{"compound": "unpassivated (010) face of β-Ga2O3", "system": "ordered monolayer of the carboxylic acid C13H26O2 (R-COOH → RCOO* + H*, R = dodecyl, H* on a surface anion)", "method": "BEEF-vdW on rev-vdW-DF2 geometries", "remark": "not checked against measurements; the uncoated surface has a lower, rebuilt form; a small difference, which magnifies errors", "reaction energy per added molecule (on going from 1.46 to 2.91 per nm², negative if favourable) [eV]": -2.6, "reaction energy per added molecule (on going from 2.91 to 4.37 per nm², negative if favourable) [eV]": -2.5}
{"compound": "CCCC(CF)O adsorbed on Al/Cu-terminated η2-CuAl(001) (axes b < c < a)", "method": "optB88-vdW//rev-vdW-DF2", "remark": "the same calculation in rev-vdW-DF2 missed its lab check; the surface itself rearranges", "formation energy (against CH4(g), H2O(g), HF(g) and H2(g)) [eV]": 8.52}
{"compound": "a-ZrO2 on a-Al2O3", "system": "O atom (bonded to 3 Zr at 2.02 to 2.21 Å; 2.3 Å from the defect's centre; 0.7 Å into the amorphous ZrO2 from the interface) at an O vacancy (charge 0; 1.8 Å into the amorphous ZrO2 from the interface) in a stack", "method": "r²SCAN ΔSCF on HSE06 geometries", "remark": "atoms' shifts narrowly missed their lab check; one small model of the interface", "core-level O 1s binding-energy shift (relative to the same atom without the defect) [eV]": 0.09}
{"compound": "Cl at the coincidence interface of Ru(0001) with O-terminated α-quartz SiO2(0001)", "system": "most stable site, one solute atom per 0.82 nm², matched at 13:4 surface cells, rotated by 13.9°, SiO2 strained by -0.9% and -0.9%", "method": "DFT (r2SCAN)", "remark": "an idealized interface, with no sites tried inside the SiO2; a lower, rearranged form isn't counted", "shortest Cl-Ru distance from the solute [Å]": 2.31, "shortest Cl-O distance from the solute [Å]": 2.60, "shortest Cl-Si distance from the solute [Å]": 2.91, "Bader charge of the Cl solute [e]": -0.40, "Voronoi volume of the Cl solute [Å³]": 16.9}
{"compound": "(101) surface of α-cristobalite SiO2 with a single-silanol density of 4.9 nm⁻²", "system": "Ta atom (in C6H18N3Ta; bonded to 3 N, and to O of the surface) of the adsorbed product of the step O-Ta(NMe2)4* + H → O-Ta(NMe2)3* + HNMe2 (earlier: Ta(NMe2)5 binds at O-H and loses NMe2 as HNMe2), θ = 0.61 nm⁻²", "method": "r²SCAN on r²SCAN+rVV10 geometries", "remark": "the product may have lower forms", "Bader charge of Ta (ground state) [e]": 2.23, "Bader charge of Ta (with the core hole, counting its charge) [e]": 2.12, "local spin moment of Ta (ground state) [μB]": 0.67, "local spin moment of Ta (with the core hole) [μB]": 0.81, "adsorbate's gain of Bader electrons with the core hole (which overstates the charge transfer)": 0.22}
{"compound": "O adsorbed on clean ZrN(100), coverage 2.4 nm⁻²", "system": "reaction H2O(g) → O(surface) + H2(g), in-plane supercell area: 0.84 nm2", "method": "r²SCAN+rVV10", "remark": "not checked against measurements; a rebuilt layer, which a real surface needn't reach", "mean reaction energy (from zero up to this coverage) [eV]": -1.19}
{"compound": "non-crystalline GeSe2", "system": "one Kr atom", "method": "r²SCAN+rVV10", "remark": "not checked against measurements; a learned potential made the glass; in some cells one of the path's saddles is unconfirmed, so the barrier may be too low", "barrier to permeation (highest point of the easiest path through the glass, relative to the free gas, median over 5 cells) [eV]": 0.93, "barrier to permeation with zero-point energy (highest point of the easiest path through the glass, relative to the free gas, median over 5 cells) [eV]": 0.94}
{"compound": "In-Ga-O in the amorphous phase (In:Ga at. ratio 1:5)", "system": "In atom (neighbours O at 2.15, 2.15, 2.18, 2.20, 2.26 and 2.41 Å; nearest metal Ga at 2.98 Å; 4.31 Å from the defect) at an O vacancy holding one H (charge 0; as H on metal; the missing O was bonded to 4 Ga; nearest metals Ga at 1.9 Å, Ga at 2.1 Å, Ga at 2.5 Å, Ga at 2.5 Å and Ga at 2.6 Å)", "method": "HSE06 on r²SCAN geometries", "remark": "not checked against measurements; a learned potential made the glass; it may ionize in a larger cell; this method's Ga and In couplings were 30 to 70% too small in two measured radicals; the isotropic part lacks core polarization; this form is never the stable one in HSE06", "isotropic ¹¹⁵In hyperfine coupling [MHz]": 175, "principal ¹¹⁵In hyperfine value (smallest in size) [MHz]": 170, "principal ¹¹⁵In hyperfine value (middle in size) [MHz]": 171, "principal ¹¹⁵In hyperfine value (largest in size) [MHz]": 183}
{"compound": "aqueous protolytic equilibrium [Au(C2H4O2)(OH)(H2O)2]²⁺ ⇄ [Au(C2H3O2)(OH)(H2O)2]⁺ + H⁺", "system": "ligand, in any protonation state: acetate", "method": "PBE0-D3(BJ)/SMD//B3LYP-D4 with no outer waters and a literature proton hydration energy", "remark": "the same calculation in ωB97M-V/SMD missed its lab check; the method's mean absolute error on like measurements is 4.1 log units", "pKa at 25 °C": -9.6}
{"compound": "an extra Sn atom in amorphous SiOCN with 11% H", "system": "charge +2, Fermi level at mid-gap, mean over cells' lowest sites", "method": "DD-PBE0 on r²SCAN geometries", "remark": "not checked against measurements; the glass is a bond-switching model", "solution energy (against a free Sn atom) [eV]": -0.06}
{"compound": "MnCl2(10-14) slab", "system": "reaction Mn* + 2 Cl* + HCOOH(g) → Mn vacancy + MnCl(HCOO)(g) + HCl(g) at a top Mn atom (originally bonded to 5 Cl), in-plane supercell area: 1.58 nm2", "method": "HSE06-D3(BJ)//r²SCAN+rVV10", "remark": "r2SCAN+rVV10 missed its lab check on which materials etch", "overall reaction energy per atom removed [eV]": 3.25}
{"compound": "an antiparallel bilayer of H-WTe2 on SnS2 in AbC BaB stacking", "system": "sites lettered from the bottom, anions in capitals, strained to a common lattice", "method": "rev-vdW-DF2", "remark": "not checked against measurements; rough, as the gap is nearly or fully closed", "electrostatic potential step (vacuum above minus below) [mV]": 406.8, "interlayer shear mode of rigid layers [cm-1]": 12.8, "interlayer breathing mode of rigid layers [cm-1]": 26.5}
{"compound": "amorphous In-Ga oxide (In:Ga = 3:1)", "system": "O atom (bonded to 2 In and 1 Ga; 3.86 Å from the defect) at an O vacancy (charge +2; the missing O was bonded to 3 In and 1 Ga; nearest metals In at 2.1 Å, In at 2.2 Å, In at 2.6 Å, Ga at 2.6 Å and In at 3.6 Å)", "method": "LAK on r²SCAN geometries", "remark": "such values missed their lab check; a learned potential made the glass", "quadrupole coupling C_Q of ¹⁷O [MHz]": 4.78}
{"compound": "P vacancy near the pseudomorphic In0.5Ga0.5P/GaAs(001) interface", "system": "at a depth of 0.7 Å in the In0.5Ga0.5P from interface 1, with 3 Ga + 1 In as nearest neighbors", "method": "TASK", "remark": "one site in one model; shallow levels aren't counted; includes a wider rearrangement of the stack", "stable charge with the Fermi level at the VBM of GaAs [e]": 1, "stable charge with the Fermi level at the CBM of GaAs [e]": -3}
{"compound": "amorphous GaF3", "system": "ligand transfer F* + Si(CH3)4 → CH3* + SiF(CH3)3, which hands CH3 to a top Ga atom (originally bonded to 5 F), 1.39 nm² cell", "method": "RPBE//r²SCAN+rVV10", "remark": "r2SCAN+rVV10 missed its lab check on barriers; one site of one small amorphous model", "activation barrier (from the adsorbed state) [eV]": 1.31, "transition-state energy (relative to the separated reactants) [eV]": 1.57, "reverse barrier (from the adsorbed products) [eV]": 1.21}
{"compound": "gaseous Co(O2CH)2", "system": "name: bis(formato)cobalt", "method": "CCSD(T)//ωB97X-D3(BJ)", "remark": "not checked against measurements", "vertical ionization energy [eV]": 10.41, "adiabatic ionization energy [eV]": 9.53, "vertical electron affinity [eV]": 0.63, "adiabatic electron affinity (the anion is rearranged) [eV]": 1.34, "anion vertical detachment energy (the anion is rearranged) [eV]": 2.66}
{"compound": "gaseous MgCp2(NH3)", "system": "name: amminebis(cyclopentadienyl)magnesium", "method": "ωB97M-V without VV10//ωB97X-D3(BJ)", "dipole moment [D]": 4.70}
{"compound": "shorted parallel-plate capacitor made of (0001)-oriented WZ Al0.67Sc0.33N and (111)-oriented, titanium-terminated TiN electrodes", "system": "8 cation planes thick, ordered alloy with zigzag chains of the rarer cation, rock-salt TiN strained to fit the film, abrupt single-domain model, with 1 N removed and 1 O added for each outermost cation at its top interface, polarized away from the top interface, planes counted from the interface that the polarization points away from", "method": "r²SCAN+rVV10", "remark": "not checked against measurements; the electrode is strained by up to 5.6%", "density of states at the Fermi level in cation plane 7 [per eV per cation]": 0.0059, "density of states at the Fermi level in cation plane 8 [per eV per cation]": 0.021}
{"compound": "orthorhombic HfO2", "space_group": "#29", "system": "C at the O position complexed with La at the Hf position (C_O–La_Hf), charge 0, spin 1/2, on the O site with 4 Hf at a mean 2.18 Å, about C1 symmetry, nucleus: C with 1 O at 1.41 Å, 3 Hf at 2.14 to 2.57 Å and 1 La at 2.58 Å, part of the defect and with the most spin", "method": "r²SCAN on HSE06 geometries", "remark": "the electron may be partly the host's own; in a test radical the isotropic part was over 25% off the all-electron value", "isotropic ¹³C hyperfine coupling a [MHz]": 91.3, "axial ¹³C hyperfine coupling b (A∥ = a + 2b) [MHz]": 58.5}
{"compound": "calcium-doped Hf0.25Zr0.75O2, monoclinic P21/c polymorph, 6.25% cation-site substitution, 3.12% of O sites vacant as compensation", "system": "zero external stress, random alloy modelled by one Zr23Hf7Ca2O62 SQS", "method": "DFT (PBEsol)", "mean static permittivity (at fixed strain)": 19.6, "lowest principal static permittivity (at fixed strain)": 16.4, "middle principal static permittivity (at fixed strain)": 20.7, "highest principal static permittivity (at fixed strain)": 21.8}
{"compound": "Ge(100)-(2×1), with one H on each dimer atom, after replacing 1.6 H per nm² by Br", "system": "1.28 nm² cell", "method": "r²SCAN+rVV10", "number of broken back bonds in the cell": 0}
{"compound": "one tin atom incorporated on the titanium sublattice of TiSi at 0.4 Å below the Si/Ti-terminated (210) face", "system": "unit-cell axes b < c < a, Sn not retained on the lattice site", "method": "rev-vdW-DF2", "remark": "this method missed its lab check on pure metals", "substitution energy (Sn taken from solid α-Sn, Ti returned to solid Ti) [eV]": 1.76, "segregation energy (from the like site 5.1 Å deep, negative if this site is favored) [eV]": -2.80}
{"compound": "In-Ga-Zn oxide (amorphous, 4:2:3 metal atomic ratio)", "system": "In atom (with a share of the trapped electrons; neighbours O at 2.14, 2.22, 2.27 and 2.36 Å; nearest metal In at 2.84 Å; 1.84 Å from the defect) at an O vacancy holding one H (charge -1; as H on metal; the missing O was bonded to 2 In and 1 Ga; nearest metals In at 1.8 Å, In at 1.8 Å, Ga at 2.1 Å, In at 3.1 Å and Ga at 3.2 Å)", "method": "LAK ΔSCF on r²SCAN geometries", "remark": "not checked against measurements; a learned potential made the glass; it may ionize in a larger cell; metals trap two of the electrons, and in HSE06 such forms are almost never as stable as charge +1; without the cell's charged background, about 0.2 eV higher per unit of positive charge", "core-level In 3d binding-energy shift (relative to its element's mean in the defect-free film) [eV]": -0.16}
{"compound": "α-Al2O3", "system": "Ca at the Al position complexed with Hf at the Al position (Ca_Al–Hf_Al), charge +2, spin 1, about C1 symmetry, nucleus: O with 3 Al at 1.87 to 1.94 Å, 1 O at 2.13 Å and 1 Ca at 2.14 Å, 5.83 Å from the atom with the most spin", "method": "hybrid DFT (HSE06)", "net p spin on the atom (in its PAW sphere) [electrons]": 0.379}
{"compound": "(111)-oriented bixbyite Y2O3 with a bare surface", "system": "C atom (in C5H7O2; bonded to O and 2 C; one of 2 alike) of reacted acetylacetone (enol) (split into C5H7O2 (on Y) and H (on O)), θ = 0.52 nm⁻²", "method": "PBEsol ΔSCF on r²SCAN+rVV10 geometries", "remark": "not checked against measurements; other products may be lower; less sure, as electrons probably drifted into a level that the hole pulls down", "core-level C 1s binding-energy shift (relative to C bonded to O and 2 C in gaseous Hacac, C-O 1.25 Å, C-C 1.43 to 1.50 Å) [eV]": -0.94}
{"compound": "an O vacancy near the interface of amorphous La2O3 on amorphous HfO2", "system": "4.1 Å into the amorphous HfO2 from interface 2, at a site bonded to 3 Hf", "method": "hybrid DFT (HSE06)", "remark": "one site in one model; a metastable level; the glass itself may hold the carrier; this method missed its lab check; includes rebonding", "vertical level above valence band of amorphous La2O3 (charge 0 to -1) [eV]": 4.92, "relaxation energy after the vertical transition (charge 0 to -1) [eV]": 0.67, "vertical level above valence band of amorphous La2O3 (charge -1 to 0) [eV]": 3.28, "relaxation energy after the vertical transition (charge -1 to 0) [eV]": 0.97, "mass-weighted displacement ΔQ between the charge states (0/-1) [amu^½ Å]": 5.0}
{"compound": "the intermediate in the aqueous cleavage of the Si-O bond of Si(CH3)2(OH)-OSiH3 (a cluster model of a low-k organosilicate) by two HF", "system": "3 further explicit waters, etchant at 1 mol/L, its parts already together, associative path; at this point: adduct", "method": "ωB97M-V/SMD//B3LYP-D4", "Si-O Wiberg bond order (bond to the leaving group)": 0.68, "intrinsic atomic orbital charge on the central Si [e]": 1.68, "intrinsic atomic orbital charge on the leaving O [e]": -0.99, "Si-F Wiberg bond order (new bond)": 0.41}
{"compound": "SiO2 on Si(111)", "system": "Si atom (bonded to 3 O at 1.61 to 1.63 Å and 1 Si at 2.48 Å; 1.2 Å from the defect's centre; 2.1 Å into the amorphous SiO2 from the interface) at an O vacancy (charge 0; 1.0 Å into the amorphous SiO2 from the interface) in a stack", "method": "hybrid DFT (HSE06)", "remark": "one small model of the interface", "intrinsic-atomic-orbital (IAO) charge of Si (ground state) [e]": 1.50}
{"compound": "Mg-decorated Σ5 (310)[001] symmetric tilt GB in face-centred cubic Al", "system": "solute in place of Al, solute density per area 3.96 nm⁻²", "method": "r²SCAN + Landauer transport", "remark": "this method missed its lab check on pure metals' clean boundaries; may not be converged", "specific resistance added to the clean boundary's [fΩ m²]": 0.115, "specific resistance [fΩ m²]": 0.460, "mean electron reflection probability [%]": 39.8, "Landauer conductance per area [×10¹⁵ S/m²]": 0.8654}
{"compound": "2H-MoS2", "space_group": "P63/mmc", "system": "C on S's site next to Ti on Mo's site, 2H polytype, at the measured lattice, charge 0, Cs symmetry, local vibrational mode: the 2nd highest of 3", "method": "DFT (r2SCAN)", "isotope shift of the harmonic wavenumber (¹³C in place of ¹²C at the defect's C) [cm-1]": -18.7}
{"compound": "clean W(110) surface", "system": "C atom (bonded to 3 H and S) of intact adsorbed MeSO3H, θ = 0.88 nm⁻²", "method": "r²SCAN ΔSCF on r²SCAN+rVV10 geometries", "remark": "its lab check passed, but had no case like this; at best metastable, as a reacted form is lower", "core-level C 1s binding energy (from the Fermi level, calibrated to one measured line) [eV]": 285.86}
{"compound": "the aqueous cleavage of the Si-N bond of Si(NH2)2(OH)-NHSiH3 (a cluster model of silicon nitride) by HF", "system": "no further explicit waters, etchant at 1 mol/L, associative path", "method": "ωB97M-V/SMD//B3LYP-D4", "remark": "this method missed its lab check", "Gibbs energy of the reactant complex relative to the separated reactants (25 °C) [kJ/mol]": -7.7, "Gibbs energy of the first transition state relative to the separated reactants (Si-F forms, 25 °C) [kJ/mol]": 12.1, "Gibbs energy of the first intermediate relative to the separated reactants (adduct, 25 °C) [kJ/mol]": -73.9, "Gibbs energy of the second transition state relative to the separated reactants (H transfer, 25 °C) [kJ/mol]": 42.8, "Gibbs energy of the second intermediate relative to the separated reactants (adduct, 25 °C) [kJ/mol]": -9.7, "Gibbs energy of the third transition state relative to the separated reactants (Si-N breaks, 25 °C) [kJ/mol]": -3.7}